AgPb₃Se₃Br in Pm3̄m by r2SCAN+rVV10 => E_f -0.46 eV/atom